Calculated properties

## InGaZnO<sub>4</sub> (P2/m, #10), Mg–Sn defect pair (Mg<sub>Zn</sub>–Sn<sub>Ga</sub>), Ga and Zn ordered in rows, charge +1, atom: Mg with 5 O at 1.94 to 2.22 Å, part of the defect
HSE06 ΔSCF on r²SCAN geometries results
remark: such values missed their lab check, which had only other elements; the frozen core may make Mg's shifts 10 to 20% too large
Mg 2p XPS chemical shift vs. Mg on the Zn site (q = 0): 0.33 eV

## periclase (MgO), Al replacing Mg, charge +1, atom: Mg with 6 O at 2.09 to 2.26 Å, 4.2 Å from the defect
r²SCAN ΔSCF results
remark: such values missed their lab check, which had only other elements; the frozen core may make Mg's shifts 10 to 20% too large
Mg 2p core-level shift relative to the perfect crystal: 0.49 eV
initial-state contribution to the Mg 2p core-level shift relative to the perfect crystal: 0.48 eV
final-state relaxation contribution to the Mg 2p BE shift from the perfect-lattice value: 0.01 eV

## alpha-quartz SiO<sub>2</sub> (P3<sub>2</sub>21, #154), Mg–K defect pair (Mg<sub>Si</sub>–K<sub>i</sub>), charge -1, atom: Mg with 4 O at 1.85 to 1.95 Å, part of the defect
r²SCAN ΔSCF results
remark: such values missed their lab check, which had only other elements; the frozen core may make Mg's shifts 10 to 20% too large
Mg 2p XPS chemical shift vs. Mg on the Si site (q = -2): 1.39 eV
initial-state component of the Mg 2p XPS chemical shift, referenced to magnesium substituting for silicon in the -2 charge state: 1.38 eV
final-state contribution to the Mg 2p core-level shift relative to Mg on the Si site in charge state -2: 0.01 eV